formula	symmetry	system	method	remark	result	experiment
MgRh6Ni	C2/m	-	DFT (LDA)	doubtful: the average over energy may be far from the value at the Fermi level itself, and can even change the other way	mean density of states in a window of roughly ±0.2 eV centred on E$_F$ 1.268 states/eV per atom	-
C$_2$H$_8$CdI$_2$N$_4$S$_2$	P2$_1$/c	-	SG4	-	directional harmonic mean hole mass ⟨1/m$_h$*⟩⁻¹ 1.334 m₀	-
LiScZrCoCu$_2$Al$_3$	Pm	-	DFT (r2SCAN)	-	formation energy from the elements -0.32 eV atom⁻¹	-
Co$_2$Ni$_3$	C2/m	-	DFT-PBEsol	-	volume per atom 10.4 Å³/atom	-
Ni$_2$Cu$_3$	Immm	-	hybrid DFT (HSE06)	-	mean density of states in a window of roughly ±0.2 eV centred on E$_F$ 0.289 states/eV per atom; maximum site-projected spin moment 0.905 μB	-
InAlPAs	P3m1	-1.5% uniaxial strain along [1-100]	hybrid DFT (HSE06)	-	theoretical min. direct gap 1.552 eV; directional harmonic mean hole mass ⟨1/m$_h$*⟩⁻¹ 0.246 m₀; strain-induced change in total energy 1.763 meV/atom; longitudinal stress in uniaxial tension (+) or compression (−) -1.530 GPa	-
VMo2PtTe8	P2/m	-	BEEF-vdW	doubtful: it includes the strain energy of another functional's geometry	formation energy from the elements -0.13 eV atom⁻¹	-
TiVGe	I4/mmm	-	DFT (r2SCAN)	-	mean density of states in a window of roughly ±0.2 eV centred on E$_F$ 0.519 states/eV per atom	-
NiPtOCl$_2$	C2/c	-	hybrid DFT (HSE06)	-	theoretical min. direct gap 2.578 eV	-
Zr2TaMoGe2	Pmc21	-	DFT (r2SCAN)	-	volume per atom 17.9 Å³/atom	-
V$_6$CrGe	P$\bar{3}$	-	DFT (r2SCAN)	-	volume per atom 13.1 Å³/atom	-
Cu2FeAlO4	P312	-	MACE-MPA-0 (machine-learned potential)	-	isotropic shear modulus μ (Hill approximation) 52.84 GPa; isotropic Young's modulus in the Voigt–Reuss–Hill (VRH) scheme 138.1 GPa; highest zone-center phonon frequency of the computed cell 686.9 1/cm; energy relative to the ordered P$\bar{3}$m1 structure 4.972 meV/atom; Poisson's ratio (Voigt–Reuss–Hill average) 0.306; aggregate compressional wave velocity V$_P$ 6.117 km s⁻¹	-
Pb$_3$Te$_2$Br$_2$	C2/m	+0.75% (001) biaxial strain	DFT (r2SCAN)	-	strong-absorption onset (α = 10 μm⁻¹) 2.033 eV; reflectivity at 589 nm 39.59 %; refractive index n (λ = 589 nm) 4.305; 589 nm extinction coefficient 0.600; refractive index n (λ = 193 nm) 0.914; 193 nm extinction coefficient 1.154	-
AgZn5	P-62m	-	DFT (LDA)	-	formation energy from the elements -0.07 eV atom⁻¹	-
Ba2AgLiTe2F2	P-4m2	-	GW (G0W0 from HSE06)	-	theoretical min. direct gap 3.516 eV; median energy of optical excitations 6.425 eV	-
Sr$_3$NbN$_3$	Cmcm	-	DFT (r2SCAN)	-	volume per atom 20.2 Å³/atom	-
SnSb4Se7	P-3m1	-	BEEF-vdW	-	volume per atom 29.6 Å³/atom	-
PdPt5	C2/m	-	PBEsol+DMFT	-	largest persistent d-electron local moment in the paramagnet 0.086 μB; maximum equal-time d-shell moment 0.752 μB; quasiparticle mass enhancement 1/Z 1.022	-
YFeTl$_5$	I4/mmm	-	DFT (r2SCAN)	-	volume per atom 25.1 Å³/atom	-
SnC	Imm2	-	SOGGA	-	mean density of states in a window of roughly ±0.2 eV centred on E$_F$ 0.236 states/eV per atom	-
FeCu7	Fm-3m	on the lattice of FeIr7	BEEF-vdW	-	mean density of states in a window of roughly ±0.2 eV centred on E$_F$ 0.945 states/eV per atom; spin polarisation in the vicinity of the Fermi level -64.95 %; maximum site-projected spin moment 2.866 μB	-
RhNiCu$_2$Al$_4$	Imm2	-	SevenNet-l3i5 (machine-learned potential)	doubtful: it relaxed to a cell whose proportions differ from the given one's by over 8%	isotropic shear modulus μ (Hill approximation) 32.31 GPa; isotropic Young's modulus in the Voigt–Reuss–Hill (VRH) scheme 89.87 GPa; highest zone-center phonon frequency of the computed cell 371.6 1/cm; energy relative to the ordered Amm2 structure 3.721 meV/atom; Poisson's ratio (Voigt–Reuss–Hill average) 0.391; aggregate compressional wave velocity V$_P$ 5.355 km s⁻¹	-
Ba$_3$NiO$_4$	R$\bar{3}$c	-	hybrid DFT (HSE06)	-	theoretical band gap E$_g$ 3.48 eV	-
LaFBr$_2$	P6$_3$/mmc	constrained to the LaFI$_2$ lattice	HSE06+D3	-	mean nearest-neighbour distance 2.808 Å; mean bond length between the Br site and its 6 nearest neighbours 3.142 Å	-
W$_3$MoSe$_4$Te$_4$	Cm	uniaxial [100] strain of +1%	r²SCAN+D3(BJ)	-	maximum distance from Mo to its first-shell neighbors 2.715 Å; mean transverse normal strain -0.075 %	-
MgPbSSe	P$\bar{6}$m2	-0.8% (0001) biaxial strain	GW (G0W0 from PBE)	-	theoretical min. direct gap 1.491 eV	-
CaPd$_4$In$_2$Sn	R$\bar{3}$m	-	DFT (r2SCAN)	-	lowest ω$_{opt}$(Γ) (< 0 if imaginary) 34.58 1/cm	-
Mg$_3$WPt$_{12}$	P4/mmm	-	TPSS	doubtful: it includes the strain energy of another functional's geometry	formation energy from the elements -0.50 eV atom⁻¹	-
Hf$_2$TiSiO$_8$	Cmm2	-3% (001) biaxial strain	DFT (LDA)	-	directional harmonic mean hole mass ⟨1/m$_h$*⟩⁻¹ 2.046 m₀	-
Na$_2$CrO$_4$	R$\bar{3}$	-0.5% (0001) biaxial strain	DFT (r2SCAN)	-	lattice parameter a 14.71 Å; cell parameter along the c axis 9.962 Å; crystal density 2.593 g/cm³; mean nearest-neighbour distance 1.824 Å; min. O–1NN distance 1.636 Å; maximum distance from O to its first-shell neighbors 1.650 Å	unstrained Na2CrO4 (Cmcm): density = 2.723 g/cm³ (given as specific gravity)
MgCdSe$_2$	I$\bar{4}$2d	-	hybrid DFT (HSE06)	-	volume per atom 27.6 Å³/atom	-
Hf$_2$SnS$_5$Te	P3m1	+1.5% (0001) biaxial strain	DFT (LDA)	-	mean density of states in a window of roughly ±0.2 eV centred on E$_F$ 0.129 states/eV per atom	-